First-principles data

## free-standing (011) slab of polar orthorhombic (Pca21) ZrO2 with 8 cation layers, polar axis [001], H2O-covered surfaces (5 H2O/38 Å² each)
r2SCAN on r2SCAN+rVV10 geometries results
remark: not checked against measurements
energy of the crystal that it was cut from relative to the bulk monoclinic (P21/c) phase: 50.0 meV per cation